- W2PdB2 (tungsten palladium boride) (Immm): PBEsol DOS within ~0.2 eV of E_F 0.313 states/eV per atom, G_H 141.8 GPa, Young's modulus (Voigt–Reuss–Hill average) 370.2 GPa, direction-averaged Drude plasma frequency 3.646 eV, product of resistivity and electron mean free path, averaged over directions 16.71 10⁻¹⁶ Ω m², Poisson's ratio (Voigt–Reuss–Hill average) 0.305